Relaxed structures from a DFT study of In on Si's site at the Si core of the basal 90° Shockley partial in SiC (P63mc)

They can include metastable forms and reference structures, such as a clean host or a free molecule. Learned potentials proposed many of the starting structures, and made any amorphous part.

The defect in the dipole's cell (C448InSi447, charge -1), relaxed in r2SCAN:
896
Lattice="19.5527 -20.1928 -1.5565 17.7566 20.1928 1.5522 0 0 12.3107" pbc="T T T"
Si 8.973 -2.387 -0.185
C 8.889 -5.504 -0.063
C 17.582 -17.965 -0.013
Si 19.372 -17.342 -0.009
C 19.456 -15.45 -0.01
Si 15.939 -14.796 -0.011
Si 21.244 -14.824 -0.011
C 15.97 -12.906 -0.011
C 21.284 -12.922 -0.013
Si 14.205 -12.276 -0.012
Si 19.512 -12.289 -0.012
Si 24.853 -12.309 -0.02
C 14.204 -10.402 -0.013
C 19.519 -10.4 -0.011
C 24.866 -10.401 -0.014
Si 12.428 -9.791 -0.014
Si 17.741 -9.766 -0.011
Si 23.086 -9.753 -0.012
Si 28.435 -9.764 -0.015
C 12.41 -7.917 -0.019
C 17.716 -7.875 -0.011
C 23.078 -7.845 -0.009
C 28.448 -7.84 -0.008
Si 8.883 -7.353 -0.035
Si 14.17 -7.283 -0.012
Si 19.487 -7.242 -0.009
Si 24.862 -7.18 -0.008
Si 30.238 -7.208 -0.016
C 14.126 -5.406 -0.009
C 19.429 -5.353 -0.008
C 24.838 -5.263 -0.002
C 30.272 -5.292 -0.02
Si 10.643 -4.888 -0.02
Si 5.41 -4.812 -0.022
Si 15.872 -4.748 -0.007
Si 21.2 -4.71 -0.009
Si 32.09 -4.691 -0.011
Si 26.678 -4.642 0.033
C 10.651 -3.057 -0.009
C 5.492 -2.926 -0.019
C 15.767 -2.857 0
C 21.079 -2.814 -0.012
C 32.185 -2.786 -0.017
Si 13.985 -2.255 0.002
Si 3.792 -2.238 0.011
Si 19.265 -2.199 -0.006
In 24.756 -2.113 0.019
Si 30.397 -2.115 -0.028
C 13.779 -0.367 0.027
C 19.046 -0.311 -0.004
C 36.017 -0.303 -0.005
C 26.847 -2.777 0.096
C 4.057 -0.346 0.071
Si 5.933 0.243 0.122
Si 11.988 0.228 0.07
Si 27.158 0.529 0.381
Si 9.404 0.204 1.201
C 8.072 -3.028 1.362
Si 25.059 0.574 1.402
C 8.966 2.095 1.413
C 20.234 -17.98 1.534
C 22.121 -15.467 1.529
C 16.808 -15.433 1.527
Si 23.92 -14.851 1.522
Si 18.585 -14.809 1.528
C 13.326 -12.883 1.528
C 18.623 -12.914 1.527
C 23.954 -12.94 1.521
Si 16.856 -12.282 1.527
Si 22.179 -12.294 1.525
C 11.548 -10.41 1.526
C 16.859 -10.4 1.527
C 22.191 -10.396 1.527
C 27.541 -10.412 1.524
Si 9.772 -9.808 1.523
Si 15.083 -9.777 1.527
Si 20.406 -9.764 1.528
Si 25.761 -9.753 1.525
C 9.764 -7.943 1.511
C 15.06 -7.894 1.526
C 20.385 -7.87 1.529
C 25.766 -7.835 1.53
Si 11.529 -7.326 1.526
Si 16.822 -7.257 1.529
Si 22.162 -7.231 1.529
Si 27.557 -7.2 1.542
C 6.257 -5.455 1.515
C 11.507 -5.465 1.529
C 16.767 -5.372 1.532
C 22.103 -5.351 1.531
Si 8.03 -4.877 1.457
Si 13.24 -4.788 1.529
Si 18.523 -4.726 1.531
Si 29.402 -4.662 1.541
C 2.893 -2.87 1.541
C 13.163 -2.897 1.541
C 18.402 -2.832 1.533
Si 6.374 -2.358 1.526
Si 11.394 -2.311 1.525
Si 16.605 -2.217 1.54
Si 33.13 -2.175 1.529
C 21.677 -0.289 1.529
C 33.368 -0.281 1.502
Si 19.887 0.327 1.542
Si 35.166 0.336 1.525
Si 29.931 0.39 1.525
C 14.377 2.178 1.549
C 19.715 2.224 1.543
Si 5.182 2.797 1.544
Si 10.751 2.757 1.515
Si 16.15 2.821 1.545
Si 21.456 2.881 1.54
Si 31.858 2.892 1.544
C 5.249 4.697 1.536
C 10.687 4.659 1.53
C 16.064 4.713 1.542
C 21.388 4.765 1.548
C 31.922 4.779 1.543
Si 7.056 5.308 1.508
Si 12.468 5.315 1.539
Si 17.836 5.356 1.542
Si 23.143 5.41 1.55
Si 28.426 5.46 1.547
C 7.078 7.228 1.527
C 12.444 7.225 1.54
C 17.796 7.253 1.543
C 23.116 7.29 1.546
C 28.427 7.325 1.542
Si 10.655 7.853 1.538
Si 16.012 7.87 1.543
Si 21.34 7.89 1.544
Si 26.65 7.916 1.548
C 10.661 9.768 1.542
C 16.008 9.765 1.544
C 21.328 9.769 1.542
C 26.643 9.778 1.538
Si 14.23 10.401 1.544
Si 19.558 10.398 1.543
Si 24.867 10.384 1.539
C 14.255 12.307 1.547
C 19.573 12.289 1.544
C 24.866 12.252 1.535
Si 16.042 12.93 1.547
Si 21.348 12.9 1.542
C 16.102 14.824 1.549
C 21.391 14.782 1.543
Si 17.896 15.45 1.549
C 27.579 -5.299 1.562
Si 23.873 -4.679 1.561
C 29.517 -2.767 1.557
Si 21.923 -2.186 1.553
Si 27.73 -2.119 1.615
C 11.152 -0.422 1.591
C 1.348 -0.317 1.551
C 16.384 -0.33 1.558
Si 3.154 0.303 1.568
Si 14.567 0.284 1.582
C 3.355 2.194 1.551
C 30.086 2.287 1.558
C 24.914 2.424 1.563
Si 26.662 2.999 1.604
C 26.667 4.856 1.573
C 18.012 17.346 1.555
Si 16.264 17.994 1.552
C 23.664 -2.853 1.712
C 28.168 -0.246 1.737
C 6.745 -0.523 1.758
C 8.277 -0.527 2.472
Si 8.807 -2.358 2.905
Si 8.882 -7.34 3.045
C 8.878 -5.48 3.019
Si 10.617 -4.832 3.049
C 24.398 -0.229 2.998
C 30.83 -0.25 3.018
Si 22.547 0.363 3.043
Si 7.941 2.719 2.971
C 7.954 4.641 3.026
C 17.578 -17.964 3.066
Si 19.368 -17.341 3.07
C 19.454 -15.449 3.067
Si 15.949 -14.783 3.067
Si 21.242 -14.822 3.066
C 15.977 -12.898 3.067
C 21.282 -12.921 3.065
Si 14.208 -12.278 3.068
Si 19.511 -12.288 3.067
Si 24.855 -12.311 3.058
C 14.206 -10.405 3.067
C 19.519 -10.398 3.068
C 24.868 -10.402 3.064
Si 12.431 -9.796 3.064
Si 17.741 -9.767 3.067
Si 23.085 -9.756 3.067
Si 28.435 -9.765 3.067
C 12.416 -7.927 3.059
C 17.716 -7.876 3.068
C 23.077 -7.849 3.068
C 28.45 -7.844 3.08
Si 14.172 -7.284 3.063
Si 19.487 -7.242 3.068
Si 24.863 -7.203 3.072
Si 30.24 -7.211 3.079
C 14.129 -5.407 3.064
C 19.427 -5.355 3.072
C 24.839 -5.306 3.079
C 30.277 -5.297 3.091
Si 5.411 -4.818 3.064
Si 15.871 -4.747 3.07
Si 21.193 -4.704 3.068
Si 32.098 -4.699 3.078
Si 26.626 -4.628 3.074
C 5.498 -2.94 3.072
C 10.573 -2.937 3.055
C 15.763 -2.853 3.077
C 21.039 -2.813 3.085
C 32.209 -2.805 3.087
C 26.581 -2.697 3.073
Si 3.788 -2.248 3.08
Si 13.975 -2.248 3.084
Si 19.245 -2.2 3.081
Si 24.655 -2.128 3.067
Si 30.443 -2.117 3.08
C 13.693 -0.366 3.139
C 3.975 -0.35 3.11
C 19.032 -0.313 3.074
C 36.007 -0.302 3.076
Si 5.767 0.241 3.146
Si 0.507 0.321 3.094
Si 17.24 0.311 3.086
Si 32.569 0.36 3.054
C 6.069 2.131 3.067
C 11.659 2.119 3.086
C 17.063 2.206 3.082
C 22.349 2.257 3.078
C 32.714 2.255 3.077
C 27.528 2.375 3.148
Si 2.489 2.831 3.093
Si 13.451 2.782 3.089
Si 18.82 2.844 3.078
Si 24.067 2.943 3.103
Si 34.487 2.87 3.077
Si 29.276 2.995 3.093
C 13.375 4.68 3.08
C 18.736 4.734 3.081
C 24.024 4.815 3.103
C 29.3 4.85 3.082
Si 9.758 5.279 3.065
Si 15.155 5.335 3.081
Si 20.496 5.38 3.083
Si 25.78 5.448 3.106
Si 31.069 5.434 3.082
C 9.758 7.206 3.075
C 15.121 7.239 3.081
C 20.46 7.269 3.083
C 25.768 7.315 3.091
Si 7.978 7.863 3.07
Si 13.333 7.859 3.082
Si 18.681 7.88 3.082
Si 23.992 7.906 3.085
Si 29.31 7.918 3.082
C 13.334 9.765 3.083
C 18.671 9.768 3.082
C 23.983 9.773 3.079
Si 11.555 10.417 3.082
Si 16.899 10.4 3.082
Si 22.211 10.392 3.08
C 11.573 12.339 3.086
C 16.921 12.298 3.085
C 22.217 12.273 3.08
Si 13.37 12.95 3.085
Si 18.701 12.919 3.084
Si 23.991 12.869 3.073
C 13.42 14.849 3.087
C 18.757 14.808 3.087
Si 20.541 15.428 3.084
Si 15.228 15.467 3.088
C 15.341 17.365 3.09
Si 18.916 17.98 3.095
Si 11.818 0.219 3.186
Si 27.877 0.558 3.44
Si 8.339 0.213 4.293
C 8.057 -3.007 4.495
Si 29.971 0.537 4.473
C 8.794 2.081 4.503
C 20.233 -17.978 4.607
Si 22.039 -17.359 4.611
C 22.12 -15.465 4.604
C 16.805 -15.435 4.606
Si 18.584 -14.81 4.607
Si 23.919 -14.849 4.597
C 13.322 -12.89 4.607
C 18.623 -12.914 4.606
C 23.953 -12.94 4.597
Si 16.856 -12.282 4.607
Si 22.178 -12.294 4.603
C 11.549 -10.411 4.603
C 16.859 -10.399 4.607
C 22.191 -10.396 4.605
C 27.54 -10.416 4.601
Si 9.773 -9.809 4.598
Si 15.083 -9.775 4.605
Si 20.409 -9.759 4.606
Si 25.762 -9.756 4.604
C 9.765 -7.945 4.584
C 15.059 -7.892 4.604
C 20.392 -7.86 4.607
C 25.765 -7.838 4.611
Si 11.527 -7.324 4.589
Si 16.822 -7.256 4.606
Si 22.171 -7.219 4.606
Si 27.548 -7.182 4.615
C 6.258 -5.462 4.597
C 11.505 -5.459 4.582
C 16.765 -5.372 4.609
C 22.124 -5.322 4.608
C 27.542 -5.249 4.628
Si 8.021 -4.868 4.556
Si 13.245 -4.799 4.603
Si 18.52 -4.725 4.61
Si 23.908 -4.664 4.609
Si 29.345 -4.607 4.611
C 2.896 -2.865 4.621
C 13.176 -2.919 4.612
C 18.391 -2.834 4.617
C 23.809 -2.762 4.629
C 29.351 -2.634 4.606
Si 11.412 -2.365 4.625
Si 6.378 -2.299 4.608
Si 16.6 -2.218 4.619
Si 21.942 -2.173 4.603
Si 33.142 -2.176 4.613
C 1.364 -0.317 4.641
C 16.396 -0.331 4.624
C 21.685 -0.289 4.578
C 33.369 -0.282 4.609
Si 14.59 0.286 4.64
Si 19.887 0.328 4.6
Si 35.164 0.337 4.619
Si 25.111 0.39 4.592
C 3.369 2.188 4.635
C 14.393 2.18 4.623
C 19.715 2.223 4.615
C 24.955 2.292 4.631
C 30.143 2.389 4.622
Si 10.682 2.684 4.598
Si 5.203 2.782 4.628
Si 16.157 2.824 4.62
Si 21.459 2.868 4.614
Si 31.892 2.934 4.618
C 10.653 4.618 4.61
C 5.256 4.686 4.615
C 16.068 4.715 4.619
C 21.388 4.757 4.62
C 26.661 4.835 4.648
C 31.941 4.808 4.619
Si 7.063 5.294 4.588
Si 12.451 5.295 4.616
Si 17.837 5.357 4.619
Si 23.136 5.423 4.627
Si 28.424 5.446 4.631
C 7.08 7.22 4.604
C 12.436 7.214 4.618
C 17.797 7.253 4.62
C 23.111 7.298 4.624
C 28.425 7.316 4.623
Si 10.653 7.853 4.615
Si 16.013 7.87 4.62
Si 21.337 7.894 4.622
Si 26.65 7.915 4.626
C 10.661 9.768 4.62
C 16.008 9.765 4.621
C 21.326 9.771 4.62
C 26.643 9.776 4.616
Si 14.231 10.404 4.621
Si 19.557 10.398 4.621
Si 24.868 10.386 4.617
C 14.255 12.31 4.624
C 19.572 12.288 4.622
C 24.867 12.256 4.611
Si 16.043 12.93 4.624
Si 21.347 12.899 4.62
C 16.101 14.825 4.626
C 21.391 14.78 4.621
Si 17.896 15.451 4.627
C 18.011 17.35 4.633
Si 16.26 17.994 4.631
Si 27.377 -2.068 4.669
C 6.594 -0.403 4.687
Si 3.182 0.298 4.667
Si 26.667 2.971 4.674
C 11.021 -0.535 4.835
C 26.89 -0.232 4.797
C 9.48 -0.555 5.513
Si 8.973 -2.387 5.97
C 17.582 -17.965 6.142
Si 19.372 -17.342 6.147
C 19.456 -15.45 6.145
Si 15.939 -14.796 6.144
Si 21.244 -14.823 6.144
C 15.97 -12.906 6.144
C 21.284 -12.922 6.143
Si 14.205 -12.276 6.144
Si 19.512 -12.287 6.144
Si 24.853 -12.31 6.136
C 14.203 -10.403 6.143
C 19.52 -10.396 6.144
C 24.866 -10.402 6.142
Si 12.428 -9.791 6.141
Si 17.742 -9.765 6.144
Si 23.084 -9.754 6.144
Si 28.435 -9.763 6.14
C 12.41 -7.917 6.136
C 17.719 -7.873 6.145
C 23.077 -7.845 6.146
C 28.448 -7.837 6.148
Si 8.883 -7.353 6.12
Si 14.169 -7.283 6.143
Si 19.489 -7.239 6.146
Si 24.861 -7.198 6.148
Si 30.239 -7.208 6.14
C 8.889 -5.504 6.092
C 14.125 -5.407 6.146
C 19.432 -5.35 6.147
C 30.269 -5.292 6.136
Si 10.643 -4.888 6.136
Si 5.41 -4.812 6.134
Si 15.869 -4.749 6.148
Si 21.2 -4.702 6.146
Si 32.088 -4.691 6.145
C 10.65 -3.057 6.146
C 5.493 -2.926 6.136
C 21.073 -2.808 6.143
C 32.174 -2.785 6.14
Si 19.255 -2.198 6.149
Si 30.381 -2.111 6.128
C 24.231 -0.251 6.101
C 30.647 -0.218 6.081
Si 22.485 0.352 6.127
Si 32.499 0.369 6.126
C 11.685 2.12 6.141
C 22.341 2.251 6.15
Si 7.952 2.723 6.09
C 7.957 4.643 6.125
Si 9.759 5.282 6.144
Si 7.978 7.861 6.147
C 24.833 -5.29 6.153
Si 26.622 -4.619 6.187
C 15.76 -2.858 6.155
C 26.569 -2.685 6.249
Si 13.981 -2.255 6.158
Si 3.793 -2.238 6.166
Si 24.638 -2.11 6.168
C 13.777 -0.367 6.182
C 4.057 -0.346 6.227
C 19.047 -0.311 6.151
C 36.018 -0.303 6.15
Si 11.987 0.228 6.226
Si 0.503 0.323 6.168
Si 17.236 0.311 6.165
C 6.099 2.14 6.184
C 17.063 2.205 6.161
C 32.701 2.256 6.156
C 27.514 2.353 6.227
Si 13.462 2.794 6.152
Si 18.822 2.841 6.157
Si 24.062 2.937 6.151
Si 29.266 2.944 6.176
Si 34.482 2.867 6.159
C 13.379 4.687 6.155
C 18.736 4.731 6.158
C 24.023 4.809 6.157
C 29.293 4.819 6.168
Si 15.158 5.338 6.156
Si 20.497 5.375 6.159
Si 25.78 5.442 6.18
Si 31.062 5.423 6.16
C 9.759 7.208 6.152
C 15.123 7.24 6.158
C 20.46 7.266 6.16
C 25.768 7.312 6.167
Si 13.334 7.858 6.156
Si 18.681 7.879 6.159
Si 23.992 7.906 6.162
Si 29.309 7.919 6.159
C 13.336 9.763 6.159
C 18.672 9.767 6.16
C 23.983 9.774 6.156
Si 11.557 10.412 6.16
Si 16.899 10.399 6.16
Si 22.211 10.392 6.158
C 11.581 12.327 6.165
C 16.921 12.298 6.162
C 22.218 12.272 6.157
Si 13.373 12.946 6.166
Si 18.701 12.919 6.161
Si 23.992 12.866 6.152
C 13.427 14.845 6.17
C 18.758 14.81 6.164
Si 20.542 15.431 6.163
Si 15.232 15.465 6.168
C 15.348 17.363 6.172
Si 18.919 17.98 6.175
Si 5.933 0.243 6.278
Si 27.164 0.534 6.529
Si 9.404 0.204 7.357
C 8.072 -3.028 7.518
Si 8.03 -4.877 7.612
Si 25.071 0.54 7.56
C 8.966 2.094 7.568
C 20.234 -17.98 7.689
C 22.12 -15.467 7.685
C 16.808 -15.433 7.682
Si 23.92 -14.851 7.677
Si 18.585 -14.808 7.683
C 13.326 -12.883 7.683
C 18.623 -12.913 7.682
C 23.954 -12.941 7.677
Si 16.856 -12.282 7.682
Si 22.179 -12.294 7.681
C 11.548 -10.41 7.681
C 16.859 -10.399 7.682
C 22.191 -10.396 7.682
C 27.541 -10.414 7.678
Si 9.772 -9.808 7.678
Si 15.083 -9.777 7.682
Si 20.409 -9.76 7.684
Si 25.762 -9.756 7.68
C 9.764 -7.943 7.666
C 15.06 -7.894 7.68
C 20.39 -7.862 7.685
C 25.766 -7.839 7.684
Si 11.528 -7.326 7.681
Si 16.822 -7.257 7.684
Si 22.169 -7.221 7.686
Si 27.553 -7.19 7.69
C 6.257 -5.455 7.671
C 11.506 -5.465 7.684
C 16.766 -5.372 7.686
C 22.117 -5.328 7.687
C 27.564 -5.273 7.702
Si 13.239 -4.788 7.684
Si 18.521 -4.725 7.686
Si 23.896 -4.67 7.687
Si 29.39 -4.658 7.688
C 2.893 -2.871 7.697
C 13.162 -2.897 7.697
C 18.392 -2.833 7.683
C 23.772 -2.777 7.662
C 29.466 -2.761 7.689
Si 6.374 -2.358 7.681
Si 11.393 -2.312 7.681
Si 16.599 -2.217 7.693
Si 21.93 -2.176 7.686
Si 33.13 -2.175 7.68
C 11.151 -0.422 7.747
C 1.349 -0.317 7.707
C 16.381 -0.331 7.711
C 21.686 -0.288 7.684
C 33.368 -0.281 7.656
Si 3.155 0.303 7.723
Si 14.565 0.284 7.737
Si 19.888 0.328 7.694
Si 35.166 0.336 7.68
Si 29.925 0.391 7.682
C 3.355 2.194 7.706
C 14.377 2.178 7.704
C 19.72 2.224 7.695
C 30.084 2.287 7.713
C 24.907 2.395 7.702
Si 5.182 2.797 7.699
Si 10.751 2.757 7.67
Si 16.15 2.821 7.699
Si 21.466 2.868 7.694
Si 31.858 2.892 7.699
C 5.249 4.696 7.691
C 10.686 4.658 7.686
C 16.064 4.713 7.696
C 21.391 4.756 7.698
C 26.663 4.848 7.729
C 31.922 4.779 7.698
Si 7.056 5.307 7.664
Si 12.468 5.315 7.694
Si 17.835 5.356 7.696
Si 23.142 5.411 7.703
Si 28.424 5.456 7.704
C 7.077 7.227 7.682
C 12.444 7.225 7.696
C 17.796 7.252 7.697
C 23.115 7.29 7.7
C 28.425 7.322 7.698
Si 10.655 7.852 7.693
Si 16.012 7.87 7.698
Si 21.339 7.892 7.698
Si 26.65 7.916 7.703
C 10.66 9.768 7.698
C 16.008 9.764 7.699
C 21.328 9.77 7.697
C 26.643 9.778 7.693
Si 14.231 10.401 7.699
Si 19.558 10.398 7.698
Si 24.867 10.384 7.695
C 14.257 12.306 7.703
C 19.573 12.289 7.7
C 24.866 12.252 7.69
Si 16.043 12.929 7.702
Si 21.348 12.9 7.697
C 16.103 14.823 7.705
C 21.391 14.782 7.698
Si 17.897 15.45 7.705
C 18.014 17.346 7.711
Si 16.266 17.994 7.708
Si 27.663 -2.099 7.768
Si 26.66 2.989 7.758
C 6.745 -0.523 7.914
C 28.156 -0.241 7.897
C 8.277 -0.527 8.627
Si 8.807 -2.358 9.061
Si 7.941 2.719 9.127
C 17.578 -17.965 9.221
Si 19.368 -17.341 9.225
C 19.454 -15.449 9.222
Si 15.949 -14.783 9.222
Si 21.242 -14.822 9.222
C 15.977 -12.898 9.222
C 21.282 -12.921 9.22
Si 14.208 -12.278 9.223
Si 19.511 -12.288 9.221
Si 24.855 -12.311 9.214
C 14.206 -10.405 9.222
C 19.519 -10.398 9.222
C 24.868 -10.401 9.22
Si 12.431 -9.795 9.219
Si 17.741 -9.767 9.222
Si 23.085 -9.755 9.221
Si 28.435 -9.764 9.218
C 12.416 -7.927 9.214
C 17.716 -7.876 9.222
C 23.077 -7.848 9.223
C 28.449 -7.842 9.226
Si 8.882 -7.34 9.2
Si 14.172 -7.284 9.218
Si 19.487 -7.242 9.224
Si 24.862 -7.201 9.222
Si 30.239 -7.21 9.229
C 8.877 -5.48 9.175
C 14.129 -5.407 9.219
C 19.427 -5.355 9.225
C 24.838 -5.303 9.218
C 30.276 -5.295 9.236
Si 5.411 -4.818 9.22
Si 10.617 -4.832 9.204
Si 15.871 -4.747 9.225
Si 21.193 -4.704 9.226
Si 32.097 -4.699 9.227
Si 26.625 -4.628 9.235
C 5.498 -2.94 9.228
C 10.573 -2.937 9.211
C 15.763 -2.853 9.233
C 21.04 -2.814 9.21
C 32.206 -2.805 9.228
C 26.578 -2.696 9.243
Si 3.788 -2.248 9.236
Si 13.975 -2.248 9.24
Si 19.245 -2.2 9.221
Si 24.655 -2.126 9.18
Si 30.438 -2.116 9.218
C 19.031 -0.313 9.223
C 36.007 -0.302 9.231
C 24.403 -0.228 9.154
C 30.827 -0.249 9.169
Si 0.507 0.321 9.249
Si 17.239 0.311 9.238
Si 22.547 0.363 9.207
Si 32.567 0.36 9.207
C 6.069 2.13 9.223
C 11.659 2.119 9.241
C 17.063 2.206 9.235
C 22.35 2.258 9.236
C 32.713 2.255 9.232
Si 2.489 2.831 9.248
Si 13.45 2.782 9.244
Si 18.819 2.844 9.231
Si 24.067 2.947 9.248
Si 34.486 2.87 9.232
Si 29.276 2.995 9.249
C 7.954 4.64 9.181
C 13.375 4.68 9.235
C 18.736 4.734 9.234
C 24.024 4.817 9.25
C 29.3 4.85 9.238
Si 9.758 5.278 9.22
Si 15.155 5.335 9.237
Si 20.496 5.381 9.233
Si 31.069 5.434 9.237
C 9.758 7.205 9.23
C 15.121 7.238 9.237
C 20.46 7.269 9.235
C 25.768 7.316 9.245
Si 7.978 7.861 9.225
Si 13.333 7.859 9.237
Si 18.681 7.88 9.236
Si 23.992 7.906 9.24
Si 29.31 7.918 9.237
C 13.334 9.765 9.238
C 18.672 9.768 9.237
C 23.983 9.774 9.234
Si 11.555 10.417 9.237
Si 16.899 10.4 9.238
Si 22.211 10.392 9.236
C 11.575 12.339 9.24
C 16.921 12.297 9.24
C 22.217 12.273 9.235
Si 13.371 12.949 9.239
Si 18.701 12.919 9.239
Si 23.991 12.869 9.228
C 13.421 14.848 9.24
C 18.758 14.808 9.242
Si 20.542 15.428 9.24
Si 15.229 15.466 9.242
C 15.341 17.365 9.242
C 13.693 -0.366 9.295
C 3.975 -0.35 9.265
Si 5.767 0.241 9.302
Si 11.818 0.219 9.342
C 27.528 2.377 9.304
Si 25.78 5.449 9.262
Si 18.917 17.98 9.25
Si 27.869 0.559 9.609
Si 8.339 0.213 10.448
C 23.696 -2.827 10.585
Si 29.971 0.534 10.629
C 9.765 -7.945 10.739
Si 11.527 -7.324 10.744
C 11.505 -5.459 10.737
Si 8.021 -4.868 10.711
Si 23.885 -4.666 10.738
C 8.057 -3.007 10.651
C 29.39 -2.634 10.738
Si 21.933 -2.183 10.735
C 21.672 -0.29 10.729
Si 25.103 0.432 10.749
C 8.795 2.081 10.658
Si 7.063 5.294 10.743
C 20.233 -17.978 10.763
Si 22.038 -17.359 10.766
C 22.12 -15.465 10.759
C 16.806 -15.435 10.761
Si 18.584 -14.81 10.762
Si 23.919 -14.849 10.752
C 13.323 -12.89 10.762
C 18.623 -12.915 10.761
C 23.954 -12.94 10.752
Si 16.856 -12.282 10.762
Si 22.179 -12.294 10.758
C 11.549 -10.409 10.758
C 16.858 -10.399 10.762
C 22.191 -10.396 10.76
C 27.54 -10.413 10.755
Si 9.773 -9.808 10.753
Si 15.083 -9.775 10.76
Si 20.407 -9.763 10.761
Si 25.761 -9.752 10.76
C 15.059 -7.892 10.759
C 20.387 -7.867 10.762
C 25.764 -7.832 10.764
Si 16.822 -7.256 10.761
Si 22.165 -7.226 10.764
Si 27.552 -7.189 10.764
C 6.258 -5.462 10.752
C 16.766 -5.372 10.764
C 22.111 -5.343 10.764
C 27.555 -5.272 10.769
Si 13.246 -4.799 10.758
Si 18.522 -4.726 10.765
Si 29.353 -4.61 10.759
C 2.895 -2.865 10.776
C 13.178 -2.919 10.768
C 18.401 -2.833 10.767
Si 11.413 -2.365 10.781
Si 6.377 -2.299 10.764
Si 16.607 -2.217 10.772
Si 33.14 -2.176 10.763
Si 27.443 -2.078 10.824
C 6.594 -0.403 10.843
C 1.364 -0.317 10.797
C 16.398 -0.33 10.778
C 33.368 -0.283 10.762
Si 3.182 0.298 10.822
Si 14.592 0.286 10.795
Si 19.882 0.326 10.751
Si 35.163 0.337 10.773
C 3.369 2.188 10.79
C 14.393 2.18 10.778
C 19.709 2.224 10.767
C 24.961 2.331 10.764
C 30.142 2.388 10.778
Si 10.682 2.684 10.754
Si 5.202 2.782 10.783
Si 16.158 2.824 10.775
Si 21.449 2.882 10.768
Si 31.891 2.934 10.774
Si 26.669 2.985 10.828
C 10.654 4.618 10.765
C 5.256 4.686 10.771
C 16.069 4.715 10.774
C 21.385 4.766 10.77
C 26.666 4.846 10.804
C 31.941 4.807 10.774
Si 12.451 5.295 10.771
Si 17.838 5.357 10.774
Si 23.137 5.423 10.781
Si 28.427 5.45 10.787
C 7.08 7.22 10.76
C 12.436 7.214 10.773
C 17.798 7.254 10.775
C 23.112 7.298 10.778
C 28.427 7.319 10.778
Si 10.653 7.853 10.77
Si 16.014 7.87 10.775
Si 21.337 7.894 10.776
Si 26.651 7.915 10.781
C 10.661 9.768 10.774
C 16.008 9.765 10.776
C 21.326 9.771 10.775
C 26.643 9.776 10.771
Si 14.231 10.404 10.776
Si 19.557 10.398 10.776
Si 24.868 10.386 10.772
C 14.255 12.31 10.778
C 19.572 12.288 10.778
C 24.867 12.256 10.767
Si 16.043 12.93 10.779
Si 21.347 12.899 10.775
C 16.101 14.825 10.781
C 21.391 14.78 10.777
Si 17.896 15.451 10.782
C 18.011 17.349 10.788
Si 16.261 17.994 10.785
C 11.021 -0.535 10.991
C 26.883 -0.239 10.964
C 9.48 -0.555 11.668
C 30.653 -0.219 12.236
C 24.182 -0.032 12.244
Si 7.952 2.723 12.246
Si 0.502 0.323 12.323
Si 17.237 0.31 12.32
Si 22.448 0.398 12.278
Si 32.501 0.369 12.28
C 6.099 2.14 12.339
C 11.686 2.12 12.297
C 17.062 2.205 12.317
C 22.313 2.289 12.305
C 32.702 2.255 12.311
Si 13.463 2.794 12.308
Si 18.82 2.841 12.313
Si 24.058 2.935 12.306
Si 29.264 2.943 12.332
Si 34.482 2.867 12.314
C 7.957 4.644 12.281
C 13.38 4.687 12.311
C 18.737 4.732 12.314
C 24.023 4.812 12.313
C 29.294 4.819 12.324
Si 9.759 5.282 12.3
Si 15.159 5.338 12.311
Si 20.497 5.379 12.314
Si 25.779 5.446 12.336
Si 31.063 5.423 12.315
C 9.759 7.208 12.307
C 15.123 7.24 12.313
C 20.46 7.268 12.315
C 25.768 7.315 12.322
Si 7.978 7.863 12.302
Si 13.334 7.858 12.311
Si 18.681 7.88 12.315
Si 23.992 7.906 12.317
Si 29.311 7.921 12.315
C 13.336 9.763 12.314
C 18.671 9.767 12.315
C 23.983 9.774 12.312
Si 11.557 10.412 12.314
Si 16.899 10.4 12.316
Si 22.211 10.392 12.313
C 11.579 12.328 12.318
C 16.92 12.298 12.318
C 22.217 12.272 12.313
Si 13.372 12.947 12.319
Si 18.701 12.919 12.317
Si 23.991 12.866 12.308
C 13.426 14.846 12.322
C 18.757 14.81 12.319
Si 20.542 15.431 12.318
Si 15.231 15.466 12.321
C 15.347 17.363 12.324
Si 18.918 17.98 12.33
C 27.51 2.355 12.384
